DFT results

We ran r²SCAN on HSE06 geometries on the Lu-Cu pair (Lu(Hf)–Cu(i)) in monoclinic hafnium oxide (+1 charge state, S = 1/2, symmetry close to C1) and found that its sum of Cu atomic spin populations is 0.56 electrons, its sum of Hf atomic spin populations is -0.01 electrons, its sum of Lu atomic spin populations is 0.00 electrons and its sum of O atomic spin populations is 0.45 electrons.
We ran DD-PBE0 on HSE06 geometries on a substitutional Cu impurity at the Y site (CuY) in cubic yttrium oxide [Ia-3] (S = 1/2 center of charge -1 and roughly C1 symmetry, on the Y site coordinated by 6 O at 2.28 Å on average) and found that its sum of Cu atomic spin populations is 0.75 electrons, its sum of O atomic spin populations is 0.24 electrons and its sum of Y atomic spin populations is 0.01 electrons.